Computed values

| Crystal | Space group | Case | Functional | Remark | Lowest zone-centre optic mode frequency (negative when imaginary) [1/cm] |
|---|---|---|---|---|---|
| Au-Ag-Co-In compound AuAgCo2In2 | #187 | - | PET-OMat-S (machine-learned potential) | not the ground state | -49.19 |
| Li-Ru-In compound LiRuIn2 | #225 | +1.5% (110) biaxial strain | SevenNet-0 (machine-learned potential) | - | 76.00 |